GGA-PBEsol predicts that ordered Ge<sub>0.5</sub>Si<sub>0.5</sub>O<sub>2</sub> [Cmmm] ([100] axis strained by +1.5%, remaining dimensions unchanged) has a static dielectric constant κ of 12.7.

DFT-LDA predicts that Cs<sub>2</sub>AgYF<sub>6</sub> [Fm-3m] (cell parameters taken from Cs<sub>2</sub>NaYF<sub>6</sub>) has a static dielectric constant κ of 13.0.